Crystal, Symmetry, System, Functional, Remark, Energy relative to the Cm order with 50% unlike pairs [meV/atom]
ordered InTe₀.₂₅Se₀.₂₅S₀.₅, P1, "Cm chemical order, 60% hetero-pairs", RPA@r2SCAN, -, -3.668
Sn2SSe3, C2/m, C2/m order with 39% unlike pairs, r2SCAN0, doubtful: it includes the strain energy of another functional's geometry, -1.291
MgAg₂SnTe₃Se, Cm, -, optB88-vdW, doubtful: it includes the strain energy of another functional's geometry, 0.002
Si2GeC3, Cm, Cm order with 36% unlike pairs, PBEsol, -, 5.085
Ag₂CdSiSeTe₃, Aem2, "Cm chemical order, 42% hetero-pairs", PBE0-1/3, doubtful: it includes the strain energy of another functional's geometry, 1.026
Li₂PbGeS₃Se, Cmm2, "Cm chemical order, 44% hetero-pairs", optB86b-vdW, doubtful: it includes the strain energy of another functional's geometry, 4.382
Ag₂CdGeSeTe₃, Aem2, "Cm chemical order, 42% hetero-pairs", HSE06, doubtful: it includes the strain energy of another functional's geometry, 1.081